DFT results

compound & case & functional & remark & IAO partial charge on Si in the ground state [e] \\
\hline
SiO$_{2}$/Si(001) & Si atom (bonded to 4 O at 1.60 to 1.62 Å; 5.6 Å into the amorphous SiO2 from the interface) (the lower in binding energy of 2 such) in a stack & HSE06 hybrid DFT & one small model of the interface & 1.84 \\